Simulation summary

ordered Ge<sub>0.5</sub>SiSn<sub>0.5</sub>C (#44), (100) surface plane, 4.7 Å thick film | r2SCAN | surface energy: 1.75 J m⁻²
SnKCsCl<sub>6</sub> (#216), (110) surface plane, 14.9 Å thick film | PBE | surface energy: 0.06 J m⁻²
CuPt-ordered GaP<sub>0.5</sub>As<sub>0.5</sub>, (11-20) surface plane, 5.9 Å thick film | MACE-MPA-0 (machine-learned potential) | surface energy: 0.64 J m⁻²
MgPbSe<sub>2</sub> (#166), (11-20) surface plane, 6.1 Å thick film | r2SCAN | surface energy: 0.63 J m⁻²